GaCu2 (P-62m) was studied in r2SCAN, where its formation energy equals -0.1 eV per atom. KCuO2 (potassium cuprate(III)) (Cmcm) was studied in HSE06, where its calculated least direct gap equals 3.36 eV.